Calculated properties

Calculations on the 197Au Mössbauer spectrum of Ca2AuSn (P4/mmm) with r²SCAN yield a quadrupole splitting ΔE_Q of Au of 1.13 mm/s, a V_zz(Au) of 10.6 ×10²¹ V/m² and an electric field gradient asymmetry η at the gold nucleus of 0.00. Calculations on the 197Au Mössbauer spectrum of Ag-Au-Zn compound Ag2AuZn (No. 139) with r²SCAN yield a quadrupole splitting ΔE_Q of Au of 0.18 mm/s, a V_zz(Au) of 1.71 ×10²¹ V/m² and an electric field gradient asymmetry η at the gold nucleus of 0.00. Calculations on the 193Ir Mössbauer spectrum of SrIrAuGa2 (P4/nmm) with r²SCAN yield a quadrupole splitting ΔE_Q of Ir of -1.07 mm/s, a V_zz(Ir) of -6.93 ×10²¹ V/m² and an electric field gradient asymmetry η at the iridium nucleus of 0.00. Calculations on the 197Au Mössbauer spectrum of BaAuSn2 (C2/c) with r²SCAN yield a quadrupole splitting ΔE_Q of Au of 1.20 mm/s, a V_zz(Au) of 10.8 ×10²¹ V/m² and an electric field gradient asymmetry η at the gold nucleus of 0.54. Calculations on the 193Ir Mössbauer spectrum of bismuth iridium iodide BiIrI6 (No. 5) with r2SCAN+rVV10 yield a quadrupole splitting ΔE_Q of Ir of -0.42 mm/s, a V_zz(Ir) of -2.38 ×10²¹ V/m² and an electric field gradient asymmetry η at the iridium nucleus of 0.96. With r²SCAN, we obtain for the 193Ir Mössbauer spectrum of Y-Nb-Ir compound YNb2Ir2 (No. 139) a quadrupole splitting ΔE_Q of Ir of -3.01 mm/s, a V_zz(Ir) of -19.5 ×10²¹ V/m² and an electric field gradient asymmetry η at the iridium nucleus of 0.00. Calculations on the 193Ir Mössbauer spectrum of barium iridium tin nitride Ba2IrSnN (No. 123) with r2SCAN+rVV10 yield a quadrupole splitting ΔE_Q of Ir of -9.68 mm/s, a V_zz(Ir) of -62.8 ×10²¹ V/m² and an electric field gradient asymmetry η at the iridium nucleus of 0.00. With r²SCAN, we obtain for the 197Au Mössbauer spectrum of Zr-Au-In compound Zr3AuIn2 (No. 123) a quadrupole splitting ΔE_Q of Au of -1.92 mm/s, a V_zz(Au) of -18.1 ×10²¹ V/m² and an electric field gradient asymmetry η at the gold nucleus of 0.00. With r²SCAN, we obtain for the 197Au Mössbauer spectrum of YAuIn (P63/mmc) a quadrupole splitting ΔE_Q of Au of -0.71 mm/s, a V_zz(Au) of -6.72 ×10²¹ V/m² and an electric field gradient asymmetry η at the gold nucleus of 0.00. With r²SCAN, we obtain for the 193Ir Mössbauer spectrum of Ca-Y-Ir-Al compound CaYIr2Al (No. 44) a quadrupole splitting ΔE_Q of Ir of -6.47 mm/s, a V_zz(Ir) of -41.1 ×10²¹ V/m² and an electric field gradient asymmetry η at the iridium nucleus of 0.35. With r²SCAN, we obtain for the 197Au Mössbauer spectrum of Sc-Au-Al compound Sc2AuAl2 (No. 127) a quadrupole splitting ΔE_Q of Au of 0.75 mm/s, a V_zz(Au) of 7.09 ×10²¹ V/m² and an electric field gradient asymmetry η at the gold nucleus of 0.00. With r²SCAN, we obtain for the 197Au Mössbauer spectrum of Au-Zn-Ga compound AuZnGa2 (No. 11) a quadrupole splitting ΔE_Q of Au of 0.73 mm/s, a V_zz(Au) of 6.68 ×10²¹ V/m² and an electric field gradient asymmetry η at the gold nucleus of 0.41. Calculations on the 197Au Mössbauer spectrum of Au2S (P4/nmm) with r2SCAN+rVV10 yield a quadrupole splitting ΔE_Q of Au of -3.49 mm/s, a V_zz(Au) of -30.4 ×10²¹ V/m² and an electric field gradient asymmetry η at the gold nucleus of 0.71. With r²SCAN, we obtain for the 197Au Mössbauer spectrum of SrAu3Sc4O12 (Im-3) a quadrupole splitting ΔE_Q of Au of -0.88 mm/s, a V_zz(Au) of -7.28 ×10²¹ V/m² and an electric field gradient asymmetry η at the gold nucleus of 0.96. Calculations on the 193Ir Mössbauer spectrum of Mn-Rh-Ir compound MnRh6Ir (No. 123) with r²SCAN yield a quadrupole splitting ΔE_Q of Ir of 0.83 mm/s, a V_zz(Ir) of 5.34 ×10²¹ V/m² and an electric field gradient asymmetry η at the iridium nucleus of 0.28. Calculations on the 193Ir Mössbauer spectrum of YHfIr (Pnma) with r²SCAN yield a quadrupole splitting ΔE_Q of Ir of 4.74 mm/s, a V_zz(Ir) of 29.6 ×10²¹ V/m² and an electric field gradient asymmetry η at the iridium nucleus of 0.49. Calculations on the 197Au Mössbauer spectrum of BaAu2Bi4 (P42/mnm) with r2SCAN+rVV10 yield a quadrupole splitting ΔE_Q of Au of -0.17 mm/s, a V_zz(Au) of -1.40 ×10²¹ V/m² and an electric field gradient asymmetry η at the gold nucleus of 0.90. Calculations on the 193Ir Mössbauer spectrum of copper iridium sulfide CuIrS2 (No. 166) with r²SCAN yield a quadrupole splitting ΔE_Q of Ir of 2.12 mm/s, a V_zz(Ir) of 13.8 ×10²¹ V/m² and an electric field gradient asymmetry η at the iridium nucleus of 0.00. Calculations on the 197Au Mössbauer spectrum of Mn-Cu-Au compound MnCuAu (No. 107) with r²SCAN yield a quadrupole splitting ΔE_Q of Au of -1.73 mm/s, a V_zz(Au) of -16.3 ×10²¹ V/m² and an electric field gradient asymmetry η at the gold nucleus of 0.00. Calculations on the 197Au Mössbauer spectrum of PdAuIn2 (P-3m1) with r²SCAN yield a quadrupole splitting ΔE_Q of Au of -3.51 mm/s, a V_zz(Au) of -33.1 ×10²¹ V/m² and an electric field gradient asymmetry η at the gold nucleus of 0.00. Calculations on the 193Ir Mössbauer spectrum of Ca-Ir-Zn-Al compound CaIrZnAl (No. 36) with r²SCAN yield a quadrupole splitting ΔE_Q of Ir of -0.80 mm/s, a V_zz(Ir) of -4.97 ×10²¹ V/m² and an electric field gradient asymmetry η at the iridium nucleus of 0.55. Calculations on the 197Au Mössbauer spectrum of cesium potassium gold oxide Cs2KAuO2 (No. 136) with r2SCAN+rVV10 yield a quadrupole splitting ΔE_Q of Au of -6.27 mm/s, a V_zz(Au) of -59.1 ×10²¹ V/m² and an electric field gradient asymmetry η at the gold nucleus of 0.01. With r2SCAN+rVV10, we obtain for the 197Au Mössbauer spectrum of gold indium selenide AuIn5Se8 (No. 5) a quadrupole splitting ΔE_Q of Au of 0.55 mm/s, a V_zz(Au) of 5.05 ×10²¹ V/m² and an electric field gradient asymmetry η at the gold nucleus of 0.41. Calculations on the 197Au Mössbauer spectrum of Ba-Ag-Au compound Ba4AgAu (No. 123) with r²SCAN yield a quadrupole splitting ΔE_Q of Au of 0.86 mm/s, a V_zz(Au) of 8.15 ×10²¹ V/m² and an electric field gradient asymmetry η at the gold nucleus of 0.00. Calculations on the 193Ir Mössbauer spectrum of Co2IrO6 (P42/mnm) with r²SCAN yield a quadrupole splitting ΔE_Q of Ir of -5.50 mm/s, a V_zz(Ir) of -35.6 ×10²¹ V/m² and an electric field gradient asymmetry η at the iridium nucleus of 0.14. With r²SCAN, we obtain for the 197Au Mössbauer spectrum of Zr-Pd-Au compound ZrPd5Au2 (No. 55) a quadrupole splitting ΔE_Q of Au of -1.03 mm/s, a V_zz(Au) of -9.63 ×10²¹ V/m² and an electric field gradient asymmetry η at the gold nucleus of 0.17. Calculations on the 197Au Mössbauer spectrum of SrAu2Ga2 (I4/mmm) with r²SCAN yield a quadrupole splitting ΔE_Q of Au of 0.36 mm/s, a V_zz(Au) of 3.42 ×10²¹ V/m² and an electric field gradient asymmetry η at the gold nucleus of 0.00. Calculations on the 193Ir Mössbauer spectrum of calcium iridium palladium phosphide Ca2IrPdP2 (No. 26) with r²SCAN yield a quadrupole splitting ΔE_Q of Ir of 4.69 mm/s, a V_zz(Ir) of 28.5 ×10²¹ V/m² and an electric field gradient asymmetry η at the iridium nucleus of 0.65. Calculations on the 193Ir Mössbauer spectrum of ytterbium ruthenium iridium silicide YbRuIrSi2 (No. 119) with r²SCAN yield a quadrupole splitting ΔE_Q of Ir of 2.19 mm/s, a V_zz(Ir) of 14.2 ×10²¹ V/m² and an electric field gradient asymmetry η at the iridium nucleus of 0.00. With r²SCAN, we obtain for the 193Ir Mössbauer spectrum of LaRh2IrGa4 (R-3m) a quadrupole splitting ΔE_Q of Ir of -0.57 mm/s, a V_zz(Ir) of -3.71 ×10²¹ V/m² and an electric field gradient asymmetry η at the iridium nucleus of 0.00. Calculations on the 197Au Mössbauer spectrum of Ca2AuSn3 (Fmmm) with r²SCAN yield a quadrupole splitting ΔE_Q of Au of 2.25 mm/s, a V_zz(Au) of 21.2 ×10²¹ V/m² and an electric field gradient asymmetry η at the gold nucleus of 0.06. With r²SCAN, we obtain for the 197Au Mössbauer spectrum of ZrPdPtAu (I-4m2) a quadrupole splitting ΔE_Q of Au of -2.06 mm/s, a V_zz(Au) of -19.4 ×10²¹ V/m² and an electric field gradient asymmetry η at the gold nucleus of 0.00.